Calculated properties

tetragonal ZnHfN2 in I-42d, neutral N-site vacancy, 32-atom cell, from the pure elements
functional: DFT-PBEsol
formation energy E_f: 3.6 eV

WNi6Ga in P4/mmm, Si substituting for Ga, 1 in 4
functional: r²SCAN+SOC
substitution energy E_sub: -0.1 eV

tetragonal Sc2IrCo in P4/mmm, Sc-site Mg, 1 in 16
functional: DFT-r2SCAN
lattice constant a: 4.509 Å
c lattice constant: 3.159 Å
doped-site bond distance d_avg, averaged over the 8 nearest neighbours: 2.767 Å
relative change in volume per atom: -0.708 %

monoclinic Bi2Se3(100) slab in P21/m, 14.4 Å film
functional: optB86b-vdW
theoretical direct gap Eg,dir: 1.169 eV
measured: bulk Bi2Se3 (tetradymite, R-3m): band gap 0.27 eV (298 K)

tetragonal Sr3SiO5 in P4/ncc
functional: DFT-HSE06
remark: doubtful: it includes the strain energy of another functional's geometry
ΔEf: -3.0 eV atom⁻¹

Ga6P5As in P31m, (10-10) surface, 5.8 Å film
functional: DFT-HSE06
valence band maximum below the vacuum level: 6.0 eV

cubic TiNi5 in F-43m
functional: DFT-PBEsol
mean atomic volume: 11 A^3/atom

trigonal In5AlAs6(10-10) slab in P31m, 6.4 Å film
functional: DFT-r2SCAN
valence band maximum below the vacuum level: 5.4 eV

orthorhombic Mg2Cd3S3Se2(100) slab in Imm2, 8.3 Å film
functional: vdW-DF-cx
remark: doubtful: it includes the strain energy of another functional's geometry
specific surface energy: 0.5 J m⁻²

tetragonal In2SnS(110) slab in I-42d, 4.4 Å film
functional: PET-OMat-S (machine-learned potential)
specific surface energy: 0.2 J m⁻²

tetragonal Sr7Bi3O2 in I4/mmm, neutral O-site vacancy, 24-atom cell
functional: DFT-PBEsol
electronic density of states near the Fermi level (within about 0.4 eV): 0.542 states/eV per atom

La2RuFeSi4 in Amm2, (010) surface, 4.2 Å film
functional: DFT-PBEsol
work function φ: 3.7 eV